Computed values

The complex formed by a tungsten-for-hafnium substitution and a vacant oxygen site in ordered Hf0.5Zr0.5O2 (space group Pc, #7) (polar orthorhombic, layer-by-layer Hf/Zr ordering on (001), defect charge +2, O site (nearest neighbors: 2 Hf at 2.13–2.25 Å, 2 Zr at 2.13–2.26 Å)) was studied in r2SCAN (remark: such values missed their lab check, which had only other elements; the ground state's spin is unsure; the frozen core may make Hf's shifts 10 to 20% too large), where its initial-state Hf 4f core-level binding energy shift relative to the pristine crystal for an atom 3.0 Å from the defect center equals 0.03 eV.